{"formula": "clean Cu(111)", "case": "HfCl4 adsorbed on a full inhibitor layer of phenol (bound by phenol → C6H5O* + ½ H2; 4.7 per nm²), less one molecule per cell,, 1.48 nm² supercell", "xc": "optB88-vdW//r²SCAN+rVV10", "remark": "not checked against measurements; the inhibitors move aside, over an unknown barrier", "molecular adsorption energy (negative if bound) [eV]": -0.65}
{"formula": "clean W(110)", "case": "HfCl4 adsorbed on a full inhibitor layer of CF3C2H4SH (bound by CF3C2H4SH → C3H4SF3* + ½ H2; 6.1 per nm²), 1.48 nm² supercell", "xc": "optB88-vdW//r²SCAN+rVV10", "remark": "not checked against measurements", "molecular adsorption energy (negative if bound) [eV]": -0.44}
{"formula": "clean Ru(0001)", "case": "bis(ethylcyclopentadienyl)ruthenium adsorbed on a full inhibitor layer of FC6H4NH2 (bound by FC6H4NH2 → C6H5NF* + ½ H2; 2.5 per nm²), 1.57 nm² supercell", "xc": "optB88-vdW//r²SCAN+rVV10", "remark": "not checked against measurements", "molecular adsorption energy (negative if bound) [eV]": -1.01}
{"formula": "OH-terminated amorphous HfO2 (6.7 OH nm⁻²)", "case": "HfCl4 adsorbed on a full inhibitor layer of 1,2,4-triazole (bound by triazole + OH* → C2H2N3* + H2O; 4.2 per nm²), less one molecule per cell,, 1.19 nm² supercell", "xc": "r²SCAN+rVV10", "remark": "not checked against measurements; one patch of a glass that a learned potential made; the adsorbed precursor has a lower state, perhaps behind a barrier", "molecular adsorption energy (negative if bound) [eV]": -1.41}